DFT results

a-InGaZnO4 cooled at a rate of 270 × 10¹² K/s, O atom (neighbours Ga at 1.86 Å (which has 5 O), Ga at 1.87 Å (3 O), Zn at 1.95 Å (5 O); 3.23 Å from the defect) at an O vacancy (charge 0; the missing O was bonded to 1 In, 2 Ga and 1 Zn; nearest metals Ga at 1.5 Å, Zn at 1.7 Å, Ga at 2.4 Å, In at 2.5 Å and In at 3.5 Å) by LAK with a full core hole on r2SCAN geometries (remark: such values missed their lab check; a learned potential made the glass) => shift of the onset of the O K-edge absorption (relative to the same atom without the defect) -0.43 eV, shift of the centroid of the O K-edge absorption (relative to the same atom without the defect) 0.07 eV